According to HISS, aluminum-site silicon (Si(Al)) in α-Al2O3 (μ_tot(q = 0) = 1 μB, μ_tot(q = -1) = 0 μB, q = -1 in a metastable atomic configuration) (remark: one charge is never the lowest (negative U)) has a generalized coordinate change ΔQ, charge states 0/-1 of 1.80 amu^½ Å and a maximum ionic displacement between the 0 and -1 charge states of 0.18 Å. At the DD-PBE0 on HSE06 geometries level, La on Zr's site next to a vacancy of O in ZrSiO4 in I41/amd (charge 0, spin 1/2, about Cs symmetry) (remark: this charge is never the stable one) shows a total net spin on lanthanum atoms of 0.07 electrons, a total net spin on oxygen atoms of 0.31 electrons, a total net spin on silicon atoms of 0.55 electrons and a total net spin on zirconium atoms of 0.06 electrons. At the HSE06 on r²SCAN geometries level, an O atom (bonded to 3 In and 1 Zn at 2.09 to 2.32 Å) in amorphous oxide with a metal composition of In:Ga:Zn = 2:1:3 (defect-free quenched configuration #6) (remark: such values missed their lab check; a learned potential made the glass) shows a ¹⁷O quadrupole coupling C_Q (eQV_zz/h) of -2.89 MHz. At the CCSD(T)//ωB97X-D3(BJ) level, the gas-phase dissociative electron attachment e⁻ + CuCl(thf) → Cu(thf) + Cl⁻ (thf: tetrahydrofuran) (remark: not checked against measurements) shows a 0 K thermochemical threshold energy of 1.46 eV. At the rev-vdW-DF2 level, dissociation of adsorbed CH3C(CH)OH into CH3C(CH)O* and H* on Al-terminated NiAl(100) (remark: this method missed its lab check) shows an activation energy from the adsorbed reactant of 0.23 eV. According to ωB97X-D3(BJ), the SiCl(CH3)2(OH) + H2O → SiCl(CH3)(OH)2 + CH4 protolysis transition state in the gas phase (reaction path with 2S+1 = 1) has an imaginary frequency magnitude of 1183 1/cm, a Si–H bond length (additional bond between the reactants) of 1.79 Å, a Mayer bond index of the additional Si–H bond joining the two reactants of 0.16 and a Hirshfeld charge of the first reactant fragment of -0.01 e. According to PBEsol on HSE06 geometries, interstitial rhodium (Rh(i)) in GaN (charge 0, spin 1/2, about C1 symmetry, nucleus: N with 4 Ga at 1.91 to 2.12 Å and 1 Rh at 2.29 Å, 2.29 Å from the atom with the most spin) has an a_iso(¹⁴N) of 10.7 MHz, a ¹⁴N dipolar HFCC A_dip (A∥ = A_iso + 2A_dip) of 3.61 MHz, a ¹⁴N nuclear quadrupole coupling constant of 0.97 MHz and an atomic spin population (Voronoi partitioning) of 0.073 electrons. At the DD-PBE0 on HSE06 geometries level, the scandium–hydrogen complex (Sc(Hf)–H(i)) in monoclinic HfO2 in P21/c (charge +1, spin 1/2, about C1 symmetry, nucleus: O with 3 Hf at 2.05 to 2.13 Å, 2.72 Å from the atom with the most spin) shows an a_iso(¹⁷O) of -4.79 MHz, an anisotropic ¹⁷O hyperfine coupling constant b (A∥ = a + 2b) of -7.44 MHz, a ¹⁷O quadrupole coupling constant of 0.70 MHz and an atomic spin population (Voronoi partitioning) of 0.042 electrons. According to PBE0-D3(BJ) on r²SCAN+rVV10 geometries, the reaction Si-O + H2 → Si-H + H-O of one molecule with one Si-O bond in Si4O5N2 with an amorphous structure (avg. over 3 typical bond sites) (remark: the same calculation in r2SCAN+rVV10 missed its lab check on reaction energies; a learned potential made the glass; at some sites the attacked bond doesn't fully break) has a reaction energy ΔE referenced to the isolated molecule and the bare glass, negative if favorable of 1.95 eV. At the DFT (r2SCAN) level, an In atom (bonded to 5 O; 3.53 Å from the defect) at an O vacancy with one H 3.7 Å away (charge -1; as H on metal; the missing O was bonded to 2 In and 2 Zn; the metals nearest to the vacant site are Zn at 1.8 Å, In at 2.0 Å, Zn at 2.3 Å, In at 2.7 Å and In at 3.4 Å) in amorphous oxide with a metal composition of In:Ga:Zn = 5:1:6 (remark: such values missed their lab check, which had only other elements; a learned potential made the glass; it may ionize in a larger cell; metals trap two of the electrons, and in HSE06 such forms are almost never as stable as charge +1) shows a ¹¹⁵In NMR quadrupolar coupling parameter C_Q of 220 MHz and a quadrupole asymmetry parameter η of 0.14. According to r²SCAN ΔSCF on r²SCAN+rVV10 geometries, an Al atom (in C4H10AlO; bonded to O and C, and to Cl of the surface) of reacted AlMe2(OiPr) (split into C4H10AlClO (with Cl from the slab, with no bond to the surface) and CH3 (on Ge)) on Si0.5Ge0.5(100)-(2×1), with one Cl on each dimer atom (coverage 0.82 per nm²) (remark: not checked against measurements; one random arrangement of the alloy; other products may be lower) has an Al 2p3/2 BE shift from Al coordinated to O and 2 C in dimethylaluminum isopropoxide (DMAI) vapor of 0.21 eV, an initial-state part of the Al 2p3/2 shift (relative to Al bonded to O and 2 C in gaseous AlMe2(OiPr)) of 1.37 eV and a ΔEFS, final-state contribution to the Al 2p3/2 BE shift relative to Al bonded to O and 2 C in gaseous DMAI of -1.16 eV. At the DFT (r2SCAN) level, Mo5Si3 in I4/mcm (W5Si3-type, (110)[001] shear, other stress components relaxed) shows a minimum optical phonon frequency at Γ (21% shear strain, imaginary shown as negative) of 2.33 THz. According to r²SCAN with a full core hole, an O atom (neighbours Zn at 2.03 Å (which has 4 O), In at 2.10 Å (5 O), Zn at 2.10 Å (4 O), In at 2.20 Å (5 O)) in amorphous InZnO_x (In/Zn = 1/1) (quenched structure 7, no defects, broadening of 1 eV, energy axis shifted so the ZnO peak matches experiment) (remark: not checked against measurements; a learned potential made the glass) has an O K-edge absorption intensity at the top of peak 1 of 4 (as a cross section) of 0.93 Mb, an O K-edge absorption cross section at the 2nd of 4 peaks of 0.84 Mb, an O K-edge XANES intensity at the top of peak 3 of 4 (as a cross section) of 0.56 Mb and a cross section at the 4th of 4 maxima in the O K-edge XANES of 0.49 Mb. According to B2GP-PLYP-D3(BJ)//ωB97X-D3(BJ), the gas-phase dissociative electron attachment e⁻ + Co(CO)(NO)(py) → Co(NO)(py)⁻ (rearranged) + CO (py: pyridine) (remark: not checked against measurements) has a 0 K thermochemical threshold energy of 0.15 eV. At the DFT (PBEsol) level, antisite disorder in ZrSi2 in Cmcm (degree of long-range order η = 0.49, 1 for perfect order, 0 for a random alloy) (remark: the lattice partly rebuilt itself on relaxing; a cell changed shape, which a film might not allow; not fully relaxed) shows a crystallographic density Dx of 4.79 g/cm³ and a volumetric strain with respect to the ideal crystal with an equal number of sites (error bar of at least 0.5 percentage points) of 4.5 %. At the DFT (r2SCAN) level, a Ga atom (bonded to 4 O; to 5 O without the defect; 2.05 Å from the defect) at an O vacancy holding one H (charge +1; as H on metal; the missing O was bonded to 2 In and 1 Ga; nearest metals In at 2.0 Å, Ga at 2.0 Å, In at 2.1 Å, Ga at 3.2 Å and Zn at 3.6 Å) in amorphous oxide with a metal composition of In:Ga:Zn = 2:1:2 (remark: such values missed their lab check; a learned potential made the glass; includes a lasting rearrangement of the glass) shows a gallium-71 quadrupolar coupling C_Q of 21.5 MHz and a quadrupole asymmetry parameter η of 0.61. According to DFT (PBEsol), Mn migration by the interstitial mechanism in MgO in Fm-3m (path: the lowest for long-range travel, charge +2) (remark: a rival form or path lies close; not checked against measurements) has a migration volume (positive if pressure raises the barrier) of 0.4 Å^3. At the HSE06-D3//r²SCAN+rVV10 level, Ta(NtBu)(NEt2)3 adsorbed on hydroxylated bixbyite In2O3(111), with 3.4 bridging OH per nm² (coverage 0.56 per nm², intact) (remark: not checked against measurements) shows an adsorption energy, negative when adsorption is favourable of -1.69 eV. According to DFT (r2SCAN), Al0.75Sc0.25N in the flat-layer P6_3/mmc-type hexagonal structure (planarity imposed), cation sites 6.25% occupied by Hf and 2.08% vacant for charge neutrality (wz (0001) in-plane lattice, ε∥ = 0%, 1 SQS, Al32Sc12Hf3N48) (remark: not checked against measurements) has a lattice parameter a of 3.276 Å and a c-axis lattice constant of 4.514 Å. At the PBE0-D3(BJ)//ωB97X-D3(BJ) level, the gas-phase reaction Rh(C2H4)2(acac) + Si2H6 → Rh(C2H4)2(SiH3)2(acac) (acac: acetylacetonate) (remark: the same calculation in ωB97M-V missed its lab check on transition metals' reaction enthalpies) shows a reaction enthalpy ΔHr (298 K) of -47.4 kJ mol⁻¹. According to harmonic transition-state theory on r²SCAN+rVV10//rev-vdW-DF2, CH3OH* → CH2OH* + H* on Ru(10-15) precovered with 8.9 O/nm² (slab cell with a surface area of 1.35 nm²) (remark: the same calculation in rev-vdW-DF2 missed its lab check on clean surfaces' barriers; the layer rearranges into a higher form than its reference, and a lower one may exist; the search may have missed a lower arrangement of the layer) has a log10 k_fwd (s⁻¹) at 200 °C of 0.5, a log10 k_fwd (s⁻¹) at 300 °C of 2.5, a log10 k_fwd (s⁻¹) at 400 °C of 3.8 and a 300 °C reverse rate constant per site at unit coverages, log10(k/s⁻¹) of 6.9. According to r²SCAN + defect scattering theory, the rearranged defect that began as C on Al's site in Al5Mo in R-3c (initially on the 12c Al site) (remark: not checked against measurements; a host atom left its site as it relaxed; another form has nearly the same energy) has an orientationally averaged specific residual resistivity (dilute limit) of 53.2 μΩ cm per at.%, a dilute-limit defect resistivity per at.% for current along a of 58.3 μΩ cm per at.% and a c-axis residual resistivity per atomic percent in the dilute limit of 43.1 μΩ cm per at.%. At the r²SCAN on HSE06 geometries level, the aluminum–tantalum complex (Al(Zr)–Ta(Hf)) in ordered Hf0.5Zr0.5O2 in Pc (polar orthorhombic phase, Hf and Zr in alternate (001) planes, charge +1, spin 1/2, about C1 symmetry, nucleus: Zr with 7 O at 2.04 to 2.48 Å, 2.48 Å from the atom with the most spin) (remark: hardly checked against measurements for such a metal; a lower, rearranged state exists; the isotropic part lacks core polarization; in a test radical the isotropic part was over 25% off the all-electron value) shows an anisotropic component (A∥ − A_iso)/2 of the ⁹¹Zr hyperfine tensor of -0.34 MHz. According to DFT (PBEsol), a Zr monomer on Au(100) (remark: the same calculation in r2SCAN+rVV10 missed its lab check on barriers; the adatom is metastable, as it's lower once it enters or rearranges the surface) has a lowest hopping diffusion barrier of 1.401 eV and an exchange-mechanism migration barrier of the adatom at the surface of 0.087 eV. At the DFT (r2SCAN) level, the 54 In atoms in amorphous In-Ga oxide (In:Ga = 3:1) (defect-free, quenched sample 6) (remark: not checked against measurements; a learned potential made the glass) shows an rms deviation of per-atom initial-state In 1s shifts from their mean of 0.29 eV, a most negative In 1s core-level binding-energy shift from the average (initial-state approximation) of -0.79 eV and a highest In 1s binding energy shift from the atoms' average in the initial-state approximation of 0.54 eV. At the HISS level, a vacant oxygen site near the boundary between the Al2O3 overlayer and arsenic-terminated In0.5Ga0.5As(001) (in amorphous Al2O3, 1.8 Å from interface 1, where the upper (001) face of In0.5Ga0.5As, terminated by As, meets Al2O3, with 4 bonds to Al) (remark: one site in one model; the same calculation in HSE06 missed its lab check) shows an effective correlation energy U for defect charge q = -1 of -0.39 eV. According to DFT (r2SCAN), an O atom (bonded to 1 In and 2 Ga; 2.71 Å from the defect) at interstitial H (charge -1; as a hydroxyl; nearest metals Ga at 2.3 Å, In at 2.7 Å, In at 2.8 Å, In at 3.1 Å and Ga at 3.2 Å) in amorphous oxide with a metal composition of In:Ga:Zn = 2:3:1 (remark: such values missed their lab check; a learned potential made the glass; it may ionize in a larger cell; metals trap two of the electrons, and in HSE06 such forms are almost never as stable as charge +1) has a ¹⁷O quadrupole coupling C_Q (eQV_zz/h) of 6.02 MHz and a quadrupole asymmetry parameter η of 0.34. At the HISS level, Ni on Ge's site in rutile GeO2 in P42/mnm (net spin 0 μB at charge 0 and 1 μB at charge -1) shows a generalized coordinate change ΔQ, charge states 0/-1 of 1.28 amu^½ Å and a maximum ionic displacement between the 0 and -1 charge states of 0.13 Å. At the DFT (r2SCAN) level, a free-standing 1.78 nm thick (110) film of ZrN in Fm-3m (11 atomic layers) (remark: not checked against measurements; magnetic here, unlike the bulk, perhaps spuriously) shows a formation energy per atom relative to the parent bulk crystal at 0 K of 0.231 eV per atom and an excess energy normalized by the nominal surface area at 0 K of 2.74 J m-2. According to RPBE on rescaled r²SCAN geometries, a single F atom inserted into amorphous TaC (single periodic cell, highest barrier point of the easiest cell-spanning diffusion path, surrounded by Ta at 1.97 Å, Ta at 2.12 Å, C at 2.15 Å, static energies without ZPE) (remark: not checked against measurements; an unconverged hop may be higher; for H in metallic glasses such barriers are mostly above the measured ones; a learned potential made the glass) has an energy barrier to permeation per permeating atom measured from gas-phase F2 of 0.22 eV. At the optB88-vdW//rev-vdW-DF2 level, AlH3(N(CH3)3) adsorbed on Al/Rh-terminated RhAl(110) precovered with 3.0 CH2CHCH2 per nm² (slab cell with a surface area of 1.01 nm²) (remark: the same calculation in rev-vdW-DF2 missed its lab check on clean surfaces; it may split as it lands) shows a ΔE_ads relative to the clean surface (positive = weaker adsorption) of 0.80 eV. According to transition-state theory with Eckart tunneling on PW6B95-D3(BJ)//ωB97X-D3(BJ), the gas-phase formation of SiHClI2 and SiHCl3 from SiH2I2 and SiCl4 via ligand exchange (remark: not checked against measurements) has a log₁₀ of the rate coefficient in cm³ molecule⁻¹ s⁻¹ at 100 °C in the high-pressure limit of -38.3, a log₁₀ of the rate coefficient in cm³ molecule⁻¹ s⁻¹ at 200 °C in the high-pressure limit of -33.5, a log₁₀ of the rate coefficient in cm³ molecule⁻¹ s⁻¹ at 300 °C in the high-pressure limit of -30.3 and a log₁₀ of the rate coefficient in cm³ molecule⁻¹ s⁻¹ at 400 °C in the high-pressure limit of -28.1.